Simulation summary

With HISS, we obtain for Cu at a substitutional site in diamond cubic Si (net spin moment: 0 μB for charge -1, 1 μB for charge -2) (remark: the spin is unsure; a lower electronic state was found; such values missed their lab check) an emission width at 0 K (electron capture at charge -1) of 0.10 eV.